First-principles data

tetragonal Ca<sub>2</sub>CuAu<sub>3</sub>Sn<sub>4</sub> (No. 115) | r2SCAN | Sn 5p PDOS per atom integrated over occupied states: 3.2 | band center ε_5p − E<sub>F</sub> of occupied Sn states: -3.08 eV
C14H8ClCuN5O4 (Cc) | r2SCAN+rVV10 | Cu 3d PDOS per atom integrated over occupied states: 9.2 | occupied Cu 3d band centre relative to the VBM: -2.00 eV | C 2p PDOS per atom integrated over occupied states: 2.7 | occupied C 2p band centre relative to the VBM: -4.83 eV | O 2p PDOS per atom integrated over occupied states: 4.7 | occupied O 2p band centre relative to the VBM: -3.07 eV
monoclinic Na<sub>2</sub>ZnMnO<sub>4</sub> (No. 10) | r2SCAN+U | Zn 3d PDOS per atom integrated over occupied states: 9.9 | occupied Zn 3d band centre relative to the VBM: -4.79 eV | Mn 3d PDOS per atom integrated over occupied states: 4.8 | occupied Mn 3d band centre relative to the VBM: -4.72 eV | O 2p PDOS per atom integrated over occupied states: 5.2 | occupied O 2p band centre relative to the VBM: -3.30 eV
hexagonal Y<sub>3</sub>NiAl<sub>3</sub>Ge<sub>2</sub> (No. 189) | r2SCAN | Y 4d PDOS per atom integrated over occupied states: 2.2 | band center ε_4d − E<sub>F</sub> of occupied Y states: -2.65 eV | Ni 3d PDOS per atom integrated over occupied states: 8.9 | band center ε_3d − E<sub>F</sub> of occupied Ni states: -2.35 eV | Al 3p PDOS per atom integrated over occupied states: 2.2 | band center ε_3p − E<sub>F</sub> of occupied Al states: -3.47 eV
orthorhombic YPtGa<sub>4</sub> (No. 63) | r2SCAN | Ga 4p PDOS per atom integrated over occupied states: 2.1 | band center ε_4p − E<sub>F</sub> of occupied Ga states: -3.87 eV
orthorhombic Zr<sub>2</sub>RhZn (No. 38) | r2SCAN | Zr 4d PDOS per atom integrated over occupied states: 3.1 | band center ε_4d − E<sub>F</sub> of occupied Zr states: -1.96 eV | Rh 4d PDOS per atom integrated over occupied states: 8.3 | band center ε_4d − E<sub>F</sub> of occupied Rh states: -2.99 eV | Zn 3d PDOS per atom integrated over occupied states: 9.9 | band center ε_3d − E<sub>F</sub> of occupied Zn states: -7.34 eV
rhombohedral RaAl<sub>2</sub>O(BO<sub>3</sub>)<sub>2</sub> (No. 155) | r2SCAN | Al 3p PDOS per atom integrated over occupied states: 0.7 | occupied Al 3p band centre relative to the VBM: -3.64 eV | B 2p PDOS per atom integrated over occupied states: 1.1 | occupied B 2p band centre relative to the VBM: -4.65 eV | O 2p PDOS per atom integrated over occupied states: 5.1 | occupied O 2p band centre relative to the VBM: -2.71 eV
tetragonal Mg<sub>2</sub>ZnAl<sub>9</sub> (No. 123) | r2SCAN | Zn 3d PDOS per atom integrated over occupied states: 9.9 | band center ε_3d − E<sub>F</sub> of occupied Zn states: -7.88 eV | Al 3p PDOS per atom integrated over occupied states: 2.3 | band center ε_3p − E<sub>F</sub> of occupied Al states: -4.05 eV
monoclinic AgSbTe (No. 12) | r2SCAN+rVV10 | Te 5s PDOS per atom integrated over occupied states: 1.9 | band center ε_5s − E<sub>F</sub> of occupied Te states: -11.55 eV | Te 5p PDOS per atom integrated over occupied states: 4.5 | band center ε_5p − E<sub>F</sub> of occupied Te states: -3.04 eV
orthorhombic Zr<sub>3</sub>Sn (No. 63) | r2SCAN | Zr 4d PDOS per atom integrated over occupied states: 3.1 | band center ε_4d − E<sub>F</sub> of occupied Zr states: -1.32 eV | Sn 5s PDOS per atom integrated over occupied states: 1.3 | band center ε_5s − E<sub>F</sub> of occupied Sn states: -7.95 eV | Sn 5p PDOS per atom integrated over occupied states: 3.0 | band center ε_5p − E<sub>F</sub> of occupied Sn states: -2.80 eV
orthorhombic HfZn<sub>5</sub> (No. 65) | r2SCAN | Hf 5d PDOS per atom integrated over occupied states: 4.2 | band center ε_5d − E<sub>F</sub> of occupied Hf states: -2.10 eV | Zn 3d PDOS per atom integrated over occupied states: 10 | band center ε_3d − E<sub>F</sub> of occupied Zn states: -7.57 eV
rhombohedral PbAl<sub>3</sub>(BO<sub>3</sub>)<sub>4</sub> (No. 155) | r2SCAN | B 2p PDOS per atom integrated over occupied states: 1.0 | band center ε_2p − E<sub>F</sub> of occupied B states: -5.85 eV | O 2p PDOS per atom integrated over occupied states: 5.0 | band center ε_2p − E<sub>F</sub> of occupied O states: -4.11 eV
CeMo2SbO9 (C2/c) | r2SCAN+U | Ce 5d PDOS per atom integrated over occupied states: 1.0 | occupied Ce 5d band centre relative to the VBM: -5.61 eV | Ce 4f PDOS per atom integrated over occupied states: 1.2 | occupied Ce 4f band centre relative to the VBM: -0.38 eV | Mo 4d PDOS per atom integrated over occupied states: 3.4 | occupied Mo 4d band centre relative to the VBM: -6.43 eV
cubic ScZrIrCu (No. 216) | r2SCAN | Cu 3d PDOS per atom integrated over occupied states: 9.7 | band center ε_3d − E<sub>F</sub> of occupied Cu states: -3.37 eV
hexagonal LaY<sub>3</sub>Se<sub>4</sub> (No. 194) | r2SCAN+rVV10 | La 5d PDOS per atom integrated over occupied states: 2.2 | La 4f PDOS per atom integrated over occupied states: 0.2 | band center ε_4f − E<sub>F</sub> of occupied La states: -2.38 eV | Y 4d PDOS per atom integrated over occupied states: 2.2 | Se 4p PDOS per atom integrated over occupied states: 4.6 | band center ε_4p − E<sub>F</sub> of occupied Se states: -5.08 eV
CsKIrF6 (P312) | r2SCAN | Cs 5p PDOS per atom integrated over occupied states: 6.0 | occupied Cs 5p band centre relative to the VBM: -7.05 eV | K 3p PDOS per atom integrated over occupied states: 6.0 | occupied K 3p band centre relative to the VBM: -12.22 eV | Ir 5d PDOS per atom integrated over occupied states: 6.4 | occupied Ir 5d band centre relative to the VBM: -3.22 eV